Q: What does HSE06 give for Al2Mo3O12 (P21/c)?
A: The cell volume per atom is 15 Å^3/atom.